Calculated properties

Ru(cyclo[CCHCHCHCH]) adsorbed on Al-terminated RuAl(100) was studied in r2SCAN+rVV10//rev-vdW-DF2 (remark: the same calculation in rev-vdW-DF2 missed its lab check), where its formation energy with Ru(s), CH4(g) and H2(g) as reference states equals 6.87 eV.